Computed values

hydroxylated α-Al2O3(0001) surface with 15.3 bridging OH groups per nm², gain peak (mostly the antisymmetric C-H stretch of CH3 bonded to C; the lower in wavenumber of 2 such) in the infrared difference spectrum (after less before, reacting groups only, field normal to the surface, 20 cm-1 line width) of the step O-H* + Hf(MeCp)2Me(OMe) → O-Hf(MeCp)2(OMe)* + CH4, cell covering 1.4 square nanometres by r²SCAN+rVV10 (remark: such values missed their lab check in r2SCAN+rVV10; the product may have lower forms) => harmonic wavenumber 3043 cm-1
4H-SiC, pair made of Si on the C site and vanadium on the Si site, 4H polytype, charge +2, Cs symmetry, local vibrational mode: the 3rd highest of 5, mostly of atoms other than the defect's Si, in a phonon gap by HSE06 at r²SCAN's lattice (remark: its lab check passed, but had no case like this) => harmonic wavenumber 697 cm-1
C (Fd-3m, no. 227), B–H complex (B_C–H_i), charge 0, C1 but nearly Cs symmetry, local vibrational mode: the highest of 3, an asymmetric C-H-B stretch by PBEsol at r²SCAN's lattice => harmonic wavenumber 2580 cm-1
β-Si3N4(0001) with 6.0 NH2 and 6.0 NH per nm², band of the N-H stretch of hydrogen-bonded NH bonded to Hf and Si (one mode per cell) at the reacting site after the step N-H* + Hf(MeCp)2Me(OMe) → N-Hf(MeCp)2(OMe)* + CH4, 1.5 nm² cell by r²SCAN+rVV10 (remark: such values missed their lab check in r2SCAN+rVV10; the product may have lower forms) => harmonic wavenumber 3312 cm-1, harmonic wavenumber with D in place of H 2416 cm-1
otherwise H-covered Si(110), band of the antisymmetric Si-Cl stretch of Cl bonded to Si (one mode per cell) at the reacting site after the step SiH2Cl2(g) → SiHCl2* + H* (at two bonded surface atoms (bare Si and bare Si)), 1.3 nm² cell by r²SCAN+rVV10 (remark: the product may have lower forms) => harmonic wavenumber 554 cm-1, harmonic wavenumber with D in place of H 541 cm-1
monoclinic Ga2O3, Si on the Ga site (Si_Ga), charge +1, at a 4-fold site of Ga, Cs symmetry, local vibrational mode: the 4th highest of 4, mostly of atoms other than the defect's Si by r2SCAN (remark: its lab check passed, but had no case like this; may lie within the host's longitudinal optical band) => harmonic wavenumber 824 cm-1, harmonic wavenumber (³⁰Si in place of ²⁸Si at the defect's Si) 823 cm-1
gaseous BaCl2, name: barium dichloride by ωB97X-D3(BJ) => harmonic wavenumber (mode 1 of 3 in ascending order) 53 cm-1, harmonic wavenumber (mode 2 of 3 in ascending order) 281 cm-1, harmonic wavenumber (mode 3 of 3 in ascending order) 289 cm-1
clean Si0.75Ge0.25(001)-2×1, band of the rock of SiH3 bonded to Si (mixed with the motion of the slab's own bonds; 2 modes per cell) at the reacting site after the step SiH4(g) → SiH3* + H* (at the two atoms of one dimer (bare Si and bare Si)), cell covering 2.4 square nanometres by rev-vdW-DF2 (remark: the product may have lower forms) => harmonic wavenumber (intensity-weighted mean) 498 cm-1
a-SiO2 surface at a coverage of 4.1 OH/nm², band of the bend of OH bonded to Si (mixed with the rock of CH3 bonded to N; the higher in wavenumber of 2 such; 2 modes per cell) at the reacting site before the step O-H* + O-Hf(C5H5)(NMe2)2* → (O)2Hf(C5H5)(NMe2)* + HNMe2 (earlier: HfCp(NMe2)3 binds at O-H and loses NMe2 as HNMe2), cell covering 1.5 square nanometres by rev-vdW-DF2 (remark: such values missed their lab check in r2SCAN+rVV10; one small patch, and a learned potential made the glass) => harmonic wavenumber (intensity-weighted mean) 1119 cm-1
m-HfO2, F–H complex (F_i–H_i), charge +1, C1 symmetry, local vibrational mode: the 2nd highest of 3, a bend or wag of H across its bond to O by HSE06 at r²SCAN's lattice => harmonic wavenumber 944 cm-1
2×1-reconstructed (100) face of germanium with one hydrogen atom chemisorbed on every dimer atom, band of the antisymmetric deformation of CH3 bonded to N (4 modes per cell) at the reacting site after the step Ge-H* + SiMe3(NMe2) → Ge-NMe2* + SiHMe3, cell covering 1.3 square nanometres by rev-vdW-DF2 (remark: the product may have lower forms) => harmonic wavenumber (intensity-weighted mean) 1429 cm-1
zincite (ZnO), N on the O site (N_O), charge -1, C3v symmetry, local vibrational mode: the 2nd highest of 3, mainly a stretch of Zn-N by r2SCAN (remark: its lab check passed, but had no case like this) => harmonic wavenumber 627 cm-1, harmonic wavenumber (¹⁵N in place of ¹⁴N at the defect's N) 610 cm-1